{"formula": "N replacing O near the interface of an amorphous SiO₂ layer on amorphous InGaZnO₄", "case": "2.5 Å into the amorphous InGaZnO4 from interface 1, at a site bonded to 1 Ga + 1 In + 1 Zn", "xc": "TASK", "remark": "one site in one model; shallow levels aren't counted; a nearby site is lower; a lower state of another sort isn't counted; includes a wider rearrangement of the stack; a more oxidized form may be more stable; its depth differs with its charge", "stable charge state q at EF = EV (amorphous InGaZnO₄) [e]": 5, "equilibrium defect charge in the n-type limit, EF = EC of amorphous InGaZnO₄ [e]": -1}
{"formula": "N replacing O near the interface of an amorphous Al₂O₃ layer on amorphous InGaZnO₄", "case": "0.6 Å into the amorphous InGaZnO4 from interface 2", "xc": "hybrid DFT (HSE06)", "remark": "one site in one model; shallow levels aren't counted; includes a wider rearrangement of the stack; a more oxidized form may be more stable; its depth differs with its charge", "stable charge state q at EF = EV (amorphous InGaZnO₄) [e]": 5, "equilibrium defect charge in the n-type limit, EF = EC of amorphous InGaZnO₄ [e]": -1}